Calculated properties

hybrid DFT (HSE06) predicts that the Al(Si)–N(C) center in zinc-blende silicon carbide (in its lowest form at each charge) (remark: not checked against measurements) has a lowest principal value of the elastic dipole (positive if it expands the crystal) (charge 0) of 0.5 eV, a middle principal value of the elastic dipole (positive if it expands the crystal) (charge 0) of 0.5 eV and a highest principal value of the elastic dipole (positive if it expands the crystal) (charge 0) of 1.1 eV.
DFT (r2SCAN) gives the Hf(La)–Y(La) center in A-type lanthana (in its lowest form at each charge) (remark: not checked against measurements) a lowest principal value of the elastic dipole (positive if it expands the crystal) (charge -1, Fermi level at the valence band top) of -8.3 eV, a middle principal value of the elastic dipole (positive if it expands the crystal) (charge -1, Fermi level at the valence band top) of -2.7 eV and a highest principal value of the elastic dipole (positive if it expands the crystal) (charge -1, Fermi level at the valence band top) of -0.6 eV.
DD-r2SCAN gives the Zn(Ga)–Vac(Sb) center in zinc-blende gallium antimonide (in its lowest form at each charge) (remark: not checked against measurements) a lowest principal value of the elastic dipole (positive if it expands the crystal) (charge 0) of -12.5 eV, a middle principal value of the elastic dipole (positive if it expands the crystal) (charge 0) of -2.7 eV and a highest principal value of the elastic dipole (positive if it expands the crystal) (charge 0) of -1.3 eV.
hybrid DFT (HSE06) predicts that interstitial Pd in wurtzite ZnO in P63mc (in the lowest form on its migration path) (remark: a rival form or path lies close; the supercell may bias an open shell's anisotropy; not checked against measurements) has a lowest principal value of the elastic dipole (positive if it expands the crystal) (charge +1, Fermi level at the valence band top) of 15.4 eV, a middle principal value of the elastic dipole (positive if it expands the crystal) (charge +1, Fermi level at the valence band top) of 16.6 eV and a highest principal value of the elastic dipole (positive if it expands the crystal) (charge +1, Fermi level at the valence band top) of 20.1 eV.